Simulation summary

crystal, system, theory, remark, result
bare amorphous HfO2, "reaction Ru(tmm)(CO)3 → Ru(tmm)(CO)2* + CO (Ru(tmm)(CO)3 = tricarbonyl(trimethylenemethane)ruthenium), 1.19 nm² cell, gas at 10 Pa", transition-state theory on optB88-vdW//r²SCAN+rVV10, r2SCAN+rVV10 missed its lab check on sticking probabilities; one patch of a glass that a learned potential made, log10 of the reverse rate constant in s⁻¹ (250 °C) 6.2; log10 of the reaction probability per collision (250 °C) -6.9
methylated a-SiO2 (SiOCH model) with 2.8 Si-CH3 and 1.4 OH per nm², "reaction O-H* + Cu(dmap)2 → O-Cu(dmap)* + Hdmap (Cu(dmap)2 = bis(1-dimethylamino-2-propoxo)copper) at a full inhibitor layer of (dimethylamino)trimethylsilane (bound by SiMe3(NMe2) + H* → SiC3H9* + C2H7N; 0.7 per nm²), 1.45 nm² cell, gas at 10 Pa", transition-state theory on rev-vdW-DF2//r²SCAN+rVV10, not checked against measurements; one patch of a glass that a learned potential made; the slab may have a lower form; with estimated vibrations, "log10 of the net rate per site in s⁻¹, ignoring competing reactions (150 °C) -3.6; log10 of the net rate per site in s⁻¹, ignoring competing reactions (250 °C) -2.3; log10 of the net rate per site in s⁻¹, ignoring competing reactions (350 °C) -2.1"
"TiN (100), bare", "reaction MoCl5 → MoCl4* + Cl* at a full inhibitor layer of acetone (bound by acetone → C3H5O* + ½ H2; 3.4 per nm²), less one molecule per cell,, 1.78 nm² cell", optB88-vdW//r²SCAN+rVV10, not checked against measurements, reaction energy (from the separated reactants to the adsorbed products) -3.12 eV
bare Mo(110) slab, "triisobutylaluminium adsorbed on a full inhibitor layer of aniline (bound by aniline → C6H6N* + ½ H2; 2.6 per nm²), less one molecule per cell,, 1.54 nm² cell", rev-vdW-DF2//r²SCAN+rVV10, not checked against measurements, molecular adsorption energy (negative if bound) -1.59 eV
bare Cu(111) slab, "reaction [C4H9S]* + Ru(C6H6)(chd) → [C4H9S]Ru(C6H6)* + chd (Ru(C6H6)(chd) = (benzene)(1,3-cyclohexadiene)ruthenium) at a full inhibitor layer of butanethiol (bound by BuSH → C4H9S* + ½ H2; 6.1 per nm²), 1.48 nm² cell, gas at 10 Pa", transition-state theory on optB88-vdW//r²SCAN+rVV10, "not checked against measurements; from a constrained structure, not a true saddle; the final products' energy is unknown; with estimated vibrations", "log10 of the net rate per site in s⁻¹, ignoring competing reactions (150 °C) -88.6; log10 of the net rate per site in s⁻¹, ignoring competing reactions (250 °C) -71.8; log10 of the net rate per site in s⁻¹, ignoring competing reactions (350 °C) -60.4"
"amorphous MoO3 slab with a surface OH density of 4.1 per nm², modeling the native oxide on molybdenum", "reaction MoCl5 → MoCl4* + Cl* at a full inhibitor layer of bis(dimethylamino)dimethylsilane (bound by SiMe2(NMe2)2 + H* → SiC4H12N* + C2H7N; 2.0 per nm²), less one molecule per cell,, 1.46 nm² cell, gas at 10 Pa", transition-state theory on rev-vdW-DF2//r²SCAN+rVV10, not checked against measurements; one patch of a glass that a learned potential made; the reference layer relaxed to a lower form; the top may be a constrained point on the way into the layer; with estimated vibrations, log10 of the rate constant of the reaction from the adsorbed state in s⁻¹ (400 °C) 6.7
bare W(110) slab, "reaction Mo(PhEt)2 → C16H19Mo* + H* (by C-H scission; Mo(PhEt)2 = bis(ethylbenzene)molybdenum) at a full inhibitor layer of aniline (bound by aniline → C6H6N* + ½ H2; 2.7 per nm²), 1.48 nm² cell, gas at 10 Pa", transition-state theory on r²SCAN+rVV10, not checked against measurements; a structure isn't fully relaxed; assumes that the H is carried off; with estimated vibrations, "log10 of the net rate per site in s⁻¹, ignoring competing reactions (150 °C) -1.5; log10 of the net rate per site in s⁻¹, ignoring competing reactions (250 °C) -1.8; log10 of the net rate per site in s⁻¹, ignoring competing reactions (350 °C) -2.0"
"GaN(0001) with a mixed 3:1 OH:H2O termination, one group on every top Ga atom", "bis(ethylcyclopentadienyl)ruthenium adsorbed, 1.05 nm² cell, gas at 10 Pa", transition-state theory on optB88-vdW//r²SCAN+rVV10, not checked against measurements; the polar slab has an unscreened field; the slab has a lower form, "log10 of the equilibrium fractional coverage by the intact molecule, ignoring reactions (250 °C) -5.0"
"hydroxylated monoclinic ZrO2(-111), with 4.5 bridging OH per nm², carrying the product of Mo(C6H6)2 → Mo(C6H6)* + C6H6", "H2 adsorbed, 1.33 nm² cell", r²SCAN+rVV10, the precursor's own reaction is doubtful, "change in the cell's dipole moment on adsorption (positive if its positive end points outward) 0.00 e Å; zero-point correction to the adsorption energy 0.07 eV; harmonic entropy of adsorption (250 °C, 1 bar) -79 J/(mol K)"
bare Ru(0001) slab, "reaction Ru(tmm)(CO)3 → C7H5O3Ru* + H* (by C-H scission; Ru(tmm)(CO)3 = tricarbonyl(trimethylenemethane)ruthenium) at a full inhibitor layer of butylamine (bound by BuNH2 → C4H10N* + ½ H2; 2.5 per nm²), 1.57 nm² cell", optB88-vdW//r²SCAN+rVV10, "not checked against measurements; the inhibitors move aside, over an unknown barrier", reaction energy (from the separated reactants to the adsorbed products) -0.46 eV
amorphous Si3N4 with 4.3 F and 4.3 NH per nm², "reaction F* + Hf(MeCp)2Me(OMe) → OMe* + Hf(MeCp)2MeF (Hf(MeCp)2Me(OMe) = methoxo(methyl)bis(methylcyclopentadienyl)hafnium), 1.16 nm² cell, gas at 10 Pa", transition-state theory on optB88-vdW//r²SCAN+rVV10, r2SCAN+rVV10 missed its lab check on sticking probabilities; a higher saddle may lie on the way; its edge-sharing tetrahedra may be unusually reactive; one patch of a glass that a learned potential made; the slab has a lower form, "log10 of the net rate per site in s⁻¹, ignoring competing reactions (150 °C) -4.4; log10 of the net rate per site in s⁻¹, ignoring competing reactions (250 °C) -4.5; log10 of the net rate per site in s⁻¹, ignoring competing reactions (350 °C) -4.5; log10 of the net rate per site in s⁻¹, ignoring competing reactions (450 °C) -4.5"